With transition-state theory on rev-vdW-DF2//r2SCAN+rVV10, we obtain for the reaction NiCp2 → Ni(C5H5)* + C5H5* (NiCp2 = bis(cyclopentadienyl)nickel) on clean TiN(100) surface (1.16 nm² cell, gas at 10 Pa) (remark: this method missed its lab check on sticking probabilities; from a constrained structure, not a true saddle; the adsorbed molecule has a nearly broken bond; with estimated vibrations) a log10(net TOF / s⁻¹) at 150 °C, without competing reactions of 4.3, a log10(net TOF / s⁻¹) at 250 °C, without competing reactions of 4.2, a log10(net TOF / s⁻¹) at 350 °C, without competing reactions of 4.2 and a log10(net TOF / s⁻¹) at 450 °C, without competing reactions of 4.2.

With transition-state theory on rev-vdW-DF2//r2SCAN+rVV10, we obtain for the reaction [C4H6O2]H* + RuO4 → [C4H6O2]ORuO2(OH)* at a full inhibitor layer of butanoic acid (bound by nPrCOOH → C4H7O2* + ½ H2; 6.3 per nm²) on bare Ru(0001) (1.57 nm² cell, gas at 10 Pa) (remark: not checked against measurements; an unconfirmed saddle; the adsorbed precursor is ionized, so this holds only at about one per cell; with estimated vibrations) a log10(net TOF / s⁻¹) at 150 °C, without competing reactions of -8.5, a log10(net TOF / s⁻¹) at 250 °C, without competing reactions of -7.0 and a log10(net TOF / s⁻¹) at 350 °C, without competing reactions of -6.0.

With optB88-vdW//r2SCAN+rVV10, we obtain for the reaction MoO2Cl2 → MoO2Cl(H)* + Cl* (addition of the surface's O-H to its oxo ligand, with what it took from the surface in brackets, in which further bonds part too) on aminated monoclinic HfO2(001) with 3.8 × 10¹⁴ cm⁻² bridging NH2 and 3.8 × 10¹⁴ cm⁻² bridging OH (1.06 nm² cell) (remark: not checked against measurements; other bonds change too; the slab has a lower form) a reaction energy to the adsorbed products, relative to the separated reactants of -1.56 eV.

With transition-state theory on optB88-vdW//r2SCAN+rVV10, we obtain for the reaction Ru(cymene)(chd·H)* + H2 → RuH(cymene)* + chd·H2 on amorphous SiO2 at an OH density of 4.1 per nm² on which Ru(cymene)(chd) has bound as O-Ru(cymene)(chd·H)* by taking H from a surface O-H* (1.45 nm² cell, gas at 10 Pa) (remark: not checked against measurements; a higher saddle may lie on the way; a lower path may exist; a structure isn't fully relaxed; one patch of a glass that a learned potential made; the precursor's own reaction is doubtful; the slab has a lower form; with estimated vibrations) a log10(net TOF / s⁻¹) at 150 °C, without competing reactions of -12.6, a log10(net TOF / s⁻¹) at 250 °C, without competing reactions of -9.7, a log10(net TOF / s⁻¹) at 350 °C, without competing reactions of -7.7 and a log10(net TOF / s⁻¹) at 450 °C, without competing reactions of -6.2.

With transition-state theory on r2SCAN+rVV10, we obtain for the reaction Ru(EtCp)2 → Ru(EtCp)* + EtCp* (Ru(EtCp)2 = bis(ethylcyclopentadienyl)ruthenium) at a full inhibitor layer of 1,3-diisopropylimidazol-2-ylidene (bound by IiPr → IiPr*; 1.3 per nm²) on clean Cu(111) (1.48 nm² cell, gas at 10 Pa) (remark: not checked against measurements; with estimated vibrations) a log10 of the first-order pre-exponential factor for reaction of the adsorbed species in s⁻¹ at 250 °C of 13.9 and a log10 of the rate constant from the adsorbed state in s⁻¹ at 250 °C of -12.0.

Calculations on tetrakis(dimethylamido)hafnium adsorbed on a full inhibitor layer of phenol (bound by phenol → C6H5O* + ½ H2; 2.7 per nm²), less one molecule per cell, on bare W(110) (1.48 nm² cell) with transition-state theory on rev-vdW-DF2//r2SCAN+rVV10 (remark: not checked against measurements; its electronic state is in doubt; with estimated vibrations) yield an activation energy for molecular desorption from the Arrhenius equation at 250 °C of 0.76 eV, a log10 of the molecular desorption rate constant in s⁻¹ at 150 °C of 10.0, a log10 of the molecular desorption rate constant in s⁻¹ at 250 °C of 11.8 and a log10 of the molecular desorption rate constant in s⁻¹ at 350 °C of 12.9.

With transition-state theory on r2SCAN+rVV10, we obtain for the reaction N-H* + HfCp(NMe2)3 → N-Hf(C5H5)(NMe2)2* + HNMe2 (HfCp(NMe2)3 = (cyclopentadienyl)tris(dimethylamido)hafnium) on Si-H/NH-terminated β-Si3N4(0001) (6.0 and 6.0 nm⁻², respectively) (1.50 nm² cell, gas at 10 Pa) (remark: this method missed its lab check on sticking probabilities) an Arrhenius activation energy of the surface reaction starting from the adsorbed state at 250 °C of 1.62 eV, a log10 of the first-order pre-exponential factor for reaction of the adsorbed species in s⁻¹ at 250 °C of 9.3, a log10 of the rate constant from the adsorbed state in s⁻¹ at 250 °C of -6.3, a log10(k_−1/s⁻¹) for the reverse step at 250 °C of 9.6 and a log10 of the probability of reaction per gas-surface collision at 250 °C of -18.5.

With transition-state theory on r2SCAN+rVV10, we obtain for the reaction C6H13S* → C6H13* + S* at a full inhibitor layer of hexanethiol (bound by HexSH → C6H13S* + ½ H2; 5.9 per nm²) on clean Mo(110) (1.54 nm² cell) (remark: this method missed its lab check on layers' densities and losses; with estimated vibrations) a forward activation energy from the Arrhenius equation at 250 °C of 0.77 eV, a log10(A/s⁻¹) for the forward reaction at 250 °C of 13.5, a 250 °C rate constant in the forward direction, as log10(k/s⁻¹) of 6.1 and a log10 of forward reaction events per site per second at 250 °C, disregarding the reverse reaction of 6.1.

Calculations on the reaction [C4H9S]* + MoCl5 → Cl* + [C4H9S]MoCl4 at a full inhibitor layer of butanethiol (bound by BuSH → C4H9S* + H*; 3.6 per nm²) on bare CoSi2(111) with the surface stacking sequence Si/Co/Si (1.10 nm² cell, gas at 10 Pa) with transition-state theory on optB88-vdW//r2SCAN+rVV10 (remark: not checked against measurements; each molecule is taken to wait as the bound ion; other bonds change too; the adsorbed precursor is ionized, so this holds only at about one per cell; with estimated vibrations) yield a log10(net TOF / s⁻¹) at 250 °C, without competing reactions of -7.4, a log10(net TOF / s⁻¹) at 400 °C, without competing reactions of -3.7 and a log10(net TOF / s⁻¹) at 550 °C, without competing reactions of -3.1.

With transition-state theory on optB88-vdW//r2SCAN+rVV10, we obtain for H2 adsorbed on amorphous MoO3 with 4.1 OH per nm² (a model of molybdenum's native oxide), carrying the product of Ru(cymene)(chd) → Ru(cymene)* + chd (1.46 nm² cell, gas at 10 Pa) (remark: not checked against measurements; includes a rearrangement of the surface; one patch of a glass that a learned potential made; the precursor's own reaction is doubtful) a log10(equilibrium coverage) of the molecularly adsorbed species at 250 °C, as a fraction of sites and with reactions neglected of -9.1.